crystal  symmetry  functional  result
YAu4Si2  Cmmm  DFT (r2SCAN)  states at Fermi level with spin-orbit coupling 0.28 per eV per atom
Nb3CSb  Cmcm, no. 63  DFT (r2SCAN)  states at Fermi level with spin-orbit coupling 0.50 per eV per atom
IrTaSi  P21/m, no. 11  DFT (r2SCAN)  states at Fermi level with spin-orbit coupling 0.29 per eV per atom; cohesive energy with spin-orbit coupling 7.01 eV/atom
RhFeTa4  P4/mcc, no. 124  DFT (r2SCAN)  states at Fermi level with spin-orbit coupling 0.71 per eV per atom; cohesive energy with spin-orbit coupling 6.83 eV/atom